First-principles data

r2SCAN (VASP) run on silicon carbide (SiC) [P63mc], aluminum occupying the carbon site at a triple Shockley fault with (5,3) stacking on the (0001) plane, 4H structure, Zhdanov symbol written toward the silicon face, -1 charge state, energy zero at its cubic site in the bulk on the lower-energy side of the polar stacking fault (remark: not checked against measurements; uncertain by about 0.01 eV from the potential step across the fault) finished: site energy (0.9 Å from the fault's middle towards the cation face, in cubic stacking) = 0.010 eV, site energy (1.6 Å from the fault's middle towards the anion face, in cubic stacking) = 0.110 eV, site energy (3.5 Å from the fault's middle towards the cation face, in hexagonal stacking) = 0.061 eV, site energy (4.1 Å from the fault's middle towards the anion face, in cubic stacking) = 0.158 eV, site energy (14.2 Å from the fault's middle towards the anion face, in hexagonal stacking) = 0.304 eV
PBEsol on rescaled r2SCAN geometries (VASP) run on Al [Fm-3m], S on Al's site at the intrinsic stacking fault on (111), relative to its site in the bulk (remark: not checked against measurements; a lower structure may be missing) finished: site energy (1.2 Å from the fault's middle, in hexagonal stacking) = -0.237 eV, site energy (3.5 Å from the fault's middle, in cubic stacking) = -0.048 eV
PBEsol on rescaled r2SCAN geometries (VASP) run on germanium (Ge) [Fd-3m], interstitial silver at an extrinsic stacking fault (ESF) on the (111) plane, charge state +1, relative to its most stable bulk site (remark: not checked against measurements) finished: site energy (0.4 Å from the fault's middle, beside 4 Ge) = -0.048 eV, site energy (3.3 Å from the fault's middle, beside 6 Ge) = -0.171 eV
r2SCAN (VASP) run on GaAs [F-43m], C on As's site at the antiphase boundary on (110), after sliding sideways from the ideal structure, charge -1, relative to its site in the bulk (remark: not checked against measurements; the reference site may not be converged) finished: site energy (1.1 Å from the fault's middle, beside 1 As and 3 Ga) = 0.116 eV, site energy (3.0 Å from the fault's middle, beside 4 Ga) = -0.073 eV, site energy (5.0 Å from the fault's middle, beside 4 Ga) = 0.001 eV, site energy (7.0 Å from the fault's middle, beside 4 Ga) = -0.058 eV